Computed values

Crystal  Symmetry  System  Functional  Nearest-neighbour distance d_NN of Li (neighbour: As), charge -2 [Å]  Distance of the Li atom from the lattice site, charge -2 [Å]
Ga7AlAs8  #216  lithium at the aluminum position, alloy with an ordered atomic arrangement  r²SCAN  2.40  0.06